At the HSE06 on r2SCAN geometries level, an In atom (neighbours O at 2.08, 2.10, 2.14, 2.14 and 2.45 Å; nearest metal Ga at 2.99 Å; 2.11 Å from the defect) at an O vacancy (charge +2; the missing O was bonded to 2 In and 1 Ga; nearest metals In at 2.1 Å, Ga at 2.2 Å, In at 2.5 Å, In at 2.9 Å and In at 3.1 Å) in In-Ga-O in the amorphous phase (In:Ga at. ratio 1:2) (remark: such values missed their lab check, which had only other elements; a learned potential made the glass; includes a lasting rearrangement of the glass) shows a quadrupole coupling C_Q of ¹¹⁵In of 372 MHz and a field-gradient asymmetry η of 0.15.
According to DD-PBE0 on r2SCAN geometries, an interstitial Mn atom in amorphous hydrogenated silicon nitride, a-SiN:H, containing 20 at.% H (charge: 0, configurational average over supercells) (remark: not checked against measurements; the glass is a bond-switching model; a lower path may be missing; the guest binds to a flaw of the glass in some cells) has a barrier to migrate 10 Å from its lowest site of 2.62 eV.
At the r2SCAN+rVV10//rev-vdW-DF2 level, SiH2I2 adsorbed at 2.4 (CH3)3CN nm⁻² precoverage on the Si-terminated tetragonal MoSi2(112) surface (1.65 nm² surface supercell) (remark: the same calculation in rev-vdW-DF2 missed its lab check on clean surfaces) shows an adsorption energy (negative if bound) of -0.43 eV.
According to DD-PBE0 on HSE06 geometries, the nitrogen–gallium complex (N_{O}–Ga_{Sn}) in tetragonal rutile tin dioxide (charge -1, spin 1/2, about C2v symmetry, nucleus: O with 2 Sn at 2.03 to 2.04 Å and 1 Ga at 2.04 Å, 2.85 Å from the atom with the most spin, mean of 4 alike) has an isotropic ¹⁷O hyperfine coupling a of -1.33 MHz, an axial ¹⁷O hyperfine coupling b (A∥ = a + 2b) of -1.82 MHz, a quadrupole coupling eQVzz/h of ¹⁷O of 6.39 MHz and a net spin on the atom (in its Voronoi cell) of 0.008 electrons.
At the HSE level, an O vacancy with added NH near the interface of nitrided SiO2 on the polar faces of 4H-SiC (d = 0.9 Å into nitrided a-SiO2, interface 1 (4H-SiC Si face, (0001))) (remark: one site in one model; the passivant doesn't stay bonded at the defect; includes a wider rearrangement of the stack; its rebonding leaves an atom further out short of a bond; this method missed its lab check) shows a transition level above valence band of 4H-SiC (+2/0) of 0.89 eV.
According to transition-state theory with Eckart tunneling on ωB97M-V//ωB97X-D3(BJ), the bimolecular gas-phase abstraction step GeH3 + PtCl2(CO)2 → GeH3Cl + PtCl(CO)2 (remark: not checked against measurements; overstated, as the saddle lies below the reactants; strong spin-orbit coupling is left out) has a log10 of the rate constant in cm³ molecule⁻¹ s⁻¹ (100 °C, high-pressure limit) of -10.2, a log10 of the rate constant in cm³ molecule⁻¹ s⁻¹ (200 °C, high-pressure limit) of -10.8, a log10 of the rate constant in cm³ molecule⁻¹ s⁻¹ (300 °C, high-pressure limit) of -11.3 and a log10 of the rate constant in cm³ molecule⁻¹ s⁻¹ (400 °C, high-pressure limit) of -11.6.
According to RPBE//PBE0-D3(BJ), the gas-phase reaction CH2CCHNCH2 → CH2CCH + CH2N (remark: not checked against measurements) has a reaction enthalpy at 298 K of 244.2 kJ/mol.
According to ωB97M-V/SMD//B3LYP-D4, the aqueous-phase reaction of OH⁻ with Si(OH)3-SiH(SiH3)2 (Si cluster model) that breaks the Si-Si bond (3 extra explicit H2O, [etchant] = 1 M, associative pathway) (remark: this method missed its lab check; in ωB97M-V/SMD it lies below a neighboring minimum, so is no barrier from that side) has a Gibbs energy of the second transition state relative to the separated reactants (Si-Si breaks, 25 °C) of 5.5 kJ/mol.